[HSE06 hybrid DFT] Mo3S4Se4W in P3m1: calculated VBM–CBM gap = 0.90 eV